Calculated properties

Within B2GP-PLYP-D3(BJ)//ωB97X-D3(BJ), gaseous AlHCl2 (name: dichlorohydridoaluminium) (remark: not checked against measurements) is found to have an adiabatic electron affinity of 0.90 eV and an anion vertical detachment energy of 2.01 eV.

gaseous AlH3(PMe3) (name: trihydrido(trimethylphosphine)aluminium) was studied in CCSD(T)//ωB97X-D3(BJ) (remark: not checked against measurements; the ion is at best metastable; a dipole-bound anion wouldn't show in this basis), where its adiabatic electron affinity (the anion is in loosely held pieces) equals -0.46 eV.

Within ωB97M-V//ωB97X-D3(BJ), gaseous CCl3O (name: trichloromethoxy radical) is found to have an adiabatic electron affinity of 4.77 eV.

Within B2GP-PLYP-D3(BJ)//ωB97X-D3(BJ), gaseous c-C4H2F6 (name: 1,1,2,2,3,3-hexafluorocyclobutane) (remark: not checked against measurements; the ion is at best metastable) is found to have an adiabatic electron affinity (the anion is much stretched) of -0.29 eV and an anion vertical detachment energy (the anion is much stretched) of 2.63 eV.

gaseous BH(OH2) (name: aquahydridoboron) was studied in B2GP-PLYP-D3(BJ)//ωB97X-D3(BJ) (remark: not checked against measurements; a structure keeps a stray imaginary mode; the neutral has a lower form; more diffuse functions might bind the anion more), where its adiabatic electron affinity (the anion is in loosely held pieces) equals 3.76 eV.

gaseous OsH3 (name: osmium trihydride) was studied in ωB97M-V//ωB97X-D3(BJ) (remark: not checked against measurements; a ground state's spin is unsure), where its adiabatic electron affinity equals 1.19 eV and its anion vertical detachment energy equals 1.96 eV.

Within r2SCAN-D4//ωB97X-D3(BJ), gaseous AlEt3 (name: triethylaluminium) (remark: not checked against measurements; the ion is at best metastable) is found to have an adiabatic electron affinity of 0.20 eV and an anion vertical detachment energy of 0.87 eV.

Within B2GP-PLYP-D3(BJ)//ωB97X-D3(BJ), gaseous TeCl4 (name: tellurium tetrachloride) is found to have an adiabatic electron affinity of 3.34 eV.

Within ωB97M-V//ωB97X-D3(BJ), gaseous HfF(NMe2)3 (name: tris(dimethylamido)fluorohafnium) (remark: not checked against measurements; the ion is at best metastable) is found to have an adiabatic electron affinity of -0.59 eV and an anion vertical detachment energy of 0.67 eV.

gaseous SiMeCl (name: chloro(methyl)silicon) was studied in PBE0-D3(BJ)//ωB97X-D3(BJ) (remark: this method's mean absolute error is over its lab check's limit), where its adiabatic electron affinity equals 0.94 eV.

Within PBE0-D3(BJ)//ωB97X-D3(BJ), gaseous SiH3(iPr-amd) (name: (N,N'-diisopropylacetamidinato)silane) (remark: not checked against measurements; the ion is at best metastable; a dipole-bound anion wouldn't show in this basis) is found to have an adiabatic electron affinity of -0.62 eV.

gaseous CoCl(CO)2 (name: dicarbonylchlorocobalt) was studied in ωB97M-V//ωB97X-D3(BJ) (remark: not checked against measurements; unsure, as CCSD(T) disagrees; spin-contaminated), where its adiabatic electron affinity equals 1.54 eV.

Within PBE0-D3(BJ)//ωB97X-D3(BJ), gaseous ZrCp(NMe2)3 (name: (cyclopentadienyl)tris(dimethylamido)zirconium) (remark: not checked against measurements; the ion is at best metastable) is found to have an adiabatic electron affinity of -0.15 eV and an anion vertical detachment energy of 0.39 eV.

Within PBE0-D3(BJ)//ωB97X-D3(BJ), gaseous SiMeF3 (name: trifluoro(methyl)silane) (remark: this method's mean absolute error is over its lab check's limit; the ion is at best metastable) is found to have an adiabatic electron affinity of -0.82 eV.

gaseous TaF4(AsH3) (name: (arsine)tetrafluorotantalum) was studied in ωB97M-V//ωB97X-D3(BJ) (remark: not checked against measurements), where its adiabatic electron affinity (the anion is in loosely held pieces) equals 1.84 eV.

Within ωB97M-V//ωB97X-D3(BJ), gaseous Al(C5Me5)Me2 (name: dimethyl(pentamethylcyclopentadienyl)aluminium) (remark: not checked against measurements; the ion is at best metastable) is found to have an adiabatic electron affinity (the anion is rearranged) of -0.35 eV and an anion vertical detachment energy (the anion is rearranged) of 0.83 eV.

Within PBE0-D3(BJ)//ωB97X-D3(BJ), gaseous Cu(acac)(CO) (name: (acetylacetonato)(carbonyl)copper) (remark: not checked against measurements; the ion is at best metastable) is found to have an adiabatic electron affinity of 0.07 eV and an anion vertical detachment energy of 0.51 eV.

Within PBE0-D3(BJ)//ωB97X-D3(BJ), gaseous In(C5Me5) (name: (pentamethylcyclopentadienyl)indium) (remark: not checked against measurements; the ion is at best metastable) is found to have an adiabatic electron affinity of -0.12 eV and an anion vertical detachment energy of 0.24 eV.

Within CCSD(T)//ωB97X-D3(BJ), gaseous NbCl2 (name: niobium dichloride) (remark: not checked against measurements; a ground state's spin is unsure) is found to have an adiabatic electron affinity of 1.37 eV and an anion vertical detachment energy of 1.40 eV.

gaseous NHMe (name: methylaminyl radical) was studied in ωB97M-V//ωB97X-D3(BJ), where its adiabatic electron affinity equals 0.39 eV.

Within r2SCAN-D4//ωB97X-D3(BJ), gaseous ZrCl2I (name: dichloroiodozirconium) (remark: not checked against measurements; a ground state's spin is unsure) is found to have an adiabatic electron affinity of 1.54 eV.

Within ωB97M-V//ωB97X-D3(BJ), gaseous Mg(O2CH)2 (name: bis(formato)magnesium) (remark: not checked against measurements; the ion is at best metastable) is found to have an adiabatic electron affinity of -0.07 eV and an anion vertical detachment energy of 0.82 eV.

gaseous Zn(NHMe)2 (name: bis(methylamido)zinc) was studied in ωB97M-V//ωB97X-D3(BJ) (remark: not checked against measurements; the ion is at best metastable), where its adiabatic electron affinity equals -0.24 eV and its anion vertical detachment energy equals 0.82 eV.

Within ωB97M-V//ωB97X-D3(BJ), gaseous tBuI (name: tert-butyl iodide) (remark: not checked against measurements) is found to have an adiabatic electron affinity (the anion is in loosely held pieces) of 0.92 eV.